Computed values

Ni2CuAl3 (P4mm, #99), +1.6% uniaxial strain parallel to [001] by MACE-MPA-0 (machine-learned potential) → mean atomic volume 12.6 Å³/atom
nickel monoaluminide (NiAl) (P213, #198), in the unit cell of NiSi by DFT-LDA → density of states within about 0.2 eV of the Fermi energy 0.283 states/eV per atom
RbLaS2 (R-3m, #166), (10-10) in-plane biaxial strain of +2.4%, no out-of-plane cell relaxation by r²SCAN → mean distance to the closest neighbouring atom 3.060 angstrom, minimum first-shell coordination distance d_min of La 2.931 angstrom, largest La–ligand distance in the first coordination shell 2.958 angstrom
Ta3TiC4 (Pm-3m, #221) by GGA-PBE → density of states within about 0.2 eV of the Fermi energy 0.304 states/eV per atom